First-principles data

Compound  Space group  Functional  Remark  Net magnetic moment [μB per atom]
rhombohedral Mo₃Te₅ (molybdenum telluride)  R3̄m  r2SCAN+rVV10  the magnetic order is undecided  0.03
monoclinic TiWS₄ (titanium tungsten sulfide)  Cm  r2SCAN+rVV10  the magnetic order is undecided  0.00